[HSE06] As4NiSe8Tl2 (P-1): calculated band gap Eg = 1.45 eV
[r2SCAN+rVV10] PbAl9P9Te2S36 (P1): formation energy from the elements = -0.64 eV/atom